Calculated properties

| crystal | symmetry | system | method | workfunction [eV] |
|---|---|---|---|---|
| P3Y2Zr(100) surface | I4/mmm | 5.8 Å thin film | vdW-DF3-opt1 | 3.95 |
| AlLa6Te2(10-10) surface | P-62m | 14.9 Å thin film | DFT-r2SCAN | 2.95 |